DFT results

crystal	symmetry	method	remark	energy of mixing from YSc4N5 and YAl4N5 in the I4/m structure [meV/atom]
Al3N5ScY	#8	revTPSS	doubtful: it includes the strain energy of another functional's geometry	49.75